Computed values

We ran DFT (PBEsol) on CoAg2Cu in P2/m (-1.6% biaxial strain in the (010) plane) and found that its unit cell dimension a is 4.605 Å, its b-axis lattice constant is 2.700 Å, its lattice constant c is 4.692 Å, its crystal density is 10.25 g/cc, its mean nearest-neighbour distance is 2.662 Å and its shortest center-to-vertex distance in the Co coordination polyhedron is 2.662 Å.
When demicheleite-(Br) (BiSBr) (uniaxial [010] strain of +3.6%) is calculated with HSE06@PBE, the calculated VBM–CBM gap is 2.47 eV. In the lab, unstrained BiSBr (Pnma) shows an optical gap of 1.96 eV (optical absorption).
When tetragonal BaPbHf2O6 in No. 123 is calculated with DFT (PBEsol) (remark: doubtful), the CBM effective mass is 0.83 m_e.
When zinc-blende SiGe in F-43m (-0.75% biaxial strain in the (001) plane) is calculated with DFT (PBE), the hole effective mass m_h* harmonically averaged over directions is 0.136 m_e, the strain energy per atom is 1.186 meV/atom and the avg. in-plane stress (+ = tension) is -1.107 GPa.
When rhombohedral Mg2HfGeO6 in No. 146 (4 GPa) is calculated with r2SCAN meta-GGA, the calculated minimum direct energy gap is 5.374 eV.
We ran DFT (PBE) on BiRuTi2O6 in R3 and found that its crystal density is 7.100 g/cc, its mean nearest-neighbour distance is 2.029 Å, its unit cell dimension a is 5.509 Å, its lattice constant c is 13.40 Å and its mean distance between the Ti site and its first-shell neighbors is 2.005 Å.
We ran PBE+U on orthorhombic Sr4V2CO9 in No. 44 and found that its calculated gap between occupied and unoccupied bands at the sampled k-points (may overestimate the band gap, reported as 0 below 0.1 eV) is 1.38 eV.
When rhombohedral AgNiCu2 in No. 166 (at the lattice parameters of CoNiCu2) is calculated with DFT (PBE), the DOS within ~0.2 eV of E_F is 0.461 states/eV per atom and the average electron speed at the Fermi level is 5.999 10⁵ m/s.
We ran DFT (PBEsol) on hexagonal Mg10LiPb in No. 189 and found that its V/N is 22.6 Å³/atom.
When cubic AuNi3 in No. 221 is calculated with DFT (PBE), the bulk modulus is 177 GPa.
When trigonal Sn2GeTe3 in No. 164 ((11-20) in-plane biaxial strain of +1%) is calculated with r2SCAN meta-GGA (remark: doubtful), the strain energy per atom is 1.919 meV/atom.
We ran DFT (PBE) on W2SiC in P4/mmm and found that its crystal density is 12.81 g/cc, its mean nearest-neighbour distance is 2.357 Å, its unit cell dimension a is 3.333 Å, its lattice constant c is 4.756 Å and its average nearest-neighbor distance at the 6-coordinate W site is 2.364 Å.
When anatase TiO2 in I41/amd (at 4.5 GPa) is calculated with DFT (PBE), the crystal density is 3.874 g/cc, the mean nearest-neighbour distance is 1.935 Å and the shortest interatomic distance involving Ti is 1.935 Å. When TiO2 (anatase, I41/amd) at ambient pressure is measured, the density is 3830 kg/m³, or 3.83 g/cm³.
When cubic Pb3NP in No. 221 is calculated with DFT (PBEsol), the crystal density is 9.399 g/cc, the mean nearest-neighbour distance is 2.654 Å, the unit cell dimension a is 4.902 Å and the average nearest-neighbor distance at the 2-coordinate Pb site is 2.451 Å.
We ran PET-OMat-S (machine-learned potential) on Mo3Ru3Al5 in Cm and found that its bulk modulus is 163 GPa.
When monoclinic SnSi2 in No. 8 is calculated with DFT (PBE), the calculated VBM–CBM gap is 0.00 eV.
We ran EAM (force field) on L12 Pd3Au ((110) in-plane biaxial strain of +1%) and found that its strain energy per atom is 2.101 meV/atom and its avg. in-plane stress (+ = tension) is 2.190 GPa.
We ran DFT (PBE) on monoclinic Ta4CoNi3Si4 in No. 6 and found that its crystal density is 10.99 g/cc, its mean nearest-neighbour distance is 2.407 Å, its unit cell dimension a is 6.219 Å, its b-axis lattice constant is 3.680 Å, its lattice constant c is 7.074 Å and its cell angle beta (conventional cell) is 90.27 °.
We ran DFT (PBEsol) on hexagonal VTaC2 in No. 187 and found that its DOS within ~0.2 eV of E_F is 0.569 states/eV per atom and its average electron speed at the Fermi level is 4.474 10⁵ m/s.
We ran WC on cubic Ga4As3P in No. 215 and found that its V/N is 22.6 Å³/atom.
When Pt4GeSi in C2/m (at 6 GPa) is calculated with WC, the DOS within ~0.2 eV of E_F is 0.246 states/eV per atom.
When trigonal InGa2P3 in No. 156 is calculated with PET-OMAD-S+D3(BJ) (machine-learned potential), the lowest optical-branch frequency at the BZ center (negative for an imaginary mode) is 48.48 1/cm.
We ran DFT (PBEsol) on tetragonal Na2MgPbO4 in No. 119 (3 GPa) and found that its C33 is 163.2 GPa and its C44 is 67.59 GPa.
We ran GFN1-xTB (tight binding) on GaAlAs2 in P3m1 (+2% biaxial strain in the (0001) plane, other dimensions held) and found that its strain energy per atom is 8.054 meV/atom and its avg. in-plane stress (+ = tension) is 2.609 GPa.